DFT results

FeNb₃(PO₄)₆ (R3, no. 146) was studied in r²SCAN+U, where its electron effective mass m* equals 37.00 m₀.
Within r²SCAN+rVV10, Na₃Ce₃PaS₈ (R3̄m, no. 166) is found to have a Na-site V_zz of -0.094 ×10²¹ V/m², an asymmetry parameter of the electric field gradient at Na of 0.38, an absolute value of eQV_zz/h at the sodium nucleus of 0.237 MHz and a max. NQR freq. (Na) of 0.122 MHz.
In₃CrO₆ (P2₁/c, no. 14) was studied in r²SCAN+U, where its largest magnetic moment from the spin density integrated over an atomic sphere equals 2.42 Bohr magnetons and its ΔE (lowest non-altermagnetic order minus lowest altermagnetic order) equals -0.6 meV per magnetic atom.
Within r2SCAN, PdIn₄ (I4/mmm, no. 139) is found to have a ΔE_f of -0.27 eV/atom.
AgGeNbO₅ (C2/c, no. 15) was studied in r2SCAN, where its energy above the ground-state hull equals 25 meV atom⁻¹, its atomisation energy per atom equals 5.39 eV/atom and its calculated density equals 5.59 g/cc.
C₇H₆CdN₄S₂ (P2₁/c, no. 14) was studied in r²SCAN+rVV10, where its elastic stiffness constant C11 equals 22.2 GPa, its elastic stiffness constant C12 equals 10.6 GPa, its elastic stiffness constant C13 equals 13.8 GPa, its elastic stiffness constant C22 equals 23.6 GPa, its elastic stiffness constant C23 equals 13.8 GPa and its elastic stiffness constant C33 equals 43.7 GPa.
Within r2SCAN, CaIrAl₂ (Cmcm, no. 63) (remark: metallic, and in good metals electrons carry most of the heat) is found to have a bulk/shear modulus ratio of 1.46, a speed of longitudinal sound waves of 4.52 km s⁻¹, a shear wave velocity of 2.71 km s⁻¹, a Debye velocity of 2.99 km s⁻¹, a θ_D of 328 K and a minimum lattice thermal conductivity κ_min of 0.75 W m-1 K-1.
Y₂Ru₂Zn (C2/c, no. 15) was studied in r2SCAN, where its net spin moment equals 0.15 μ_B/atom.
Within r²SCAN+rVV10, SiSCl (P-1) is found to have an electron effective mass m* of 0.66 m₀.
CsCeCo2F8 (R-3) was studied in r²SCAN+U shifted to the HSE06 gap, where its direct-transition absorption onset at α = 1 × 10⁴ cm⁻¹ equals 4.29 eV, its computed onset–gap separation (E_onset − E_gap) equals 0.31 eV, its direct-transition absorption onset at α = 10 × 10⁴ cm⁻¹ equals 8.65 eV, its absorption coefficient at 589 nm from direct transitions equals 0.00 per μm and its ideal solar cell efficiency for a 0.5 μm thick absorber with direct absorption only equals 0.0 %.
Within r²SCAN+rVV10, NaAuI2 (R-3m) is found to have an electron effective mass m* of 0.37 m₀.
Within r2SCAN, Er₂SiO₄Se (Pbcm, no. 57) is found to have a bulk/shear modulus ratio of 1.75, a speed of longitudinal sound waves of 5.34 km s⁻¹, a shear wave velocity of 3.04 km s⁻¹, a Debye velocity of 3.38 km s⁻¹, a θ_D of 421 K and a minimum lattice thermal conductivity κ_min of 1.1 W m-1 K-1.
Within r²SCAN+rVV10, Tl₂InGaI₄ (P2/m, no. 10) is found to have an energy separation between the two highest valence bands of 0.51 eV.
Y₂IrSi (P2₁/m, no. 11) was studied in r2SCAN, where its width of the photon-energy range with hyperbolic dispersion equals 0.00 eV and its mean imaginary dielectric constant ε₂ due to interband transitions at wavelengths of 800 to 2500 nm equals 39.
CoPt₃ (Cmmm, no. 65) was studied in r2SCAN, where its N(E_F) equals 0.66 per eV per atom.
Y₆BSe₅ (C2/m, no. 12) was studied in r2SCAN, where its imaginary part of the dielectric constant due to interband transitions at 3 eV equals 3.9 and its imaginary part of the dielectric constant due to interband transitions at 5 eV equals 7.9.
Within r2SCAN, LaRh₂SnAs (P4/nmm, no. 129) is found to have a La-5d N(E_F) per eV per La atom of 0.52, a La-4f N(E_F) per eV per La atom of 0.063, a Rh-4d N(E_F) per eV per Rh atom of 0.38, a Sn-5s N(E_F) per eV per Sn atom of 0.023, a Sn-5p N(E_F) per eV per Sn atom of 0.34 and an As-4s N(E_F) per eV per As atom of 0.036.
wollastonite-2M (CaSiO₃) was studied in r2SCAN, where its DOS effective mass m_d* of the conduction band equals 0.50 m₀, its conduction band effective density of states N_c at 300 K equals 8.9e+18 cm⁻³, its energy separation to the next conduction band equals 0.52 eV, its m_h* equals 17 m₀, its m_h* (DOS) equals 15 m₀ and its effective density of states for holes at T = 300 K equals 1.5e+21 cm⁻³.
Within r²SCAN+U, Zn₂FeIrO₆ (P2₁/c, no. 14) is found to have a N(E_F) of 0.11 per eV per atom.
Np2BrCl5 (Pm) was studied in r²SCAN+U, where its magnetic polarization J equals 0.44 T.
Within r2SCAN, Sr₂CuAu (P2₁/m, no. 11) is found to have a ΔE_f of -0.44 eV/atom.
AlNSBr3 (P21/c) was studied in r²SCAN+rVV10, where its energy separation between the two highest valence bands equals 0.03 eV.
Within r²SCAN+rVV10 shifted to the HSE06 gap, MnS₂ (P2₁/m, no. 11) is found to have a static index of refraction (electronic only) of 3.57, a high-frequency relative permittivity of 12.7, a refractive index at a wavelength of 589 nm of 3.85, a long-wavelength Δn of 0.924, a birefringence at 589 nm of 1.103 and a direct-transition absorption onset at α = 1 × 10⁴ cm⁻¹ of 1.40 eV. Experiment gives MnS2 (hauerite, Pa-3) a refractive index of 2.69 (at 671 nm). Experiment gives MnS2 (hauerite, pyrite type, Pa-3) an electronic permittivity of 6.139 (infrared spectrum).
Ba2ScCl7 (P21) was studied in r²SCAN+rVV10, where its bulk modulus B_0 equals 28 GPa.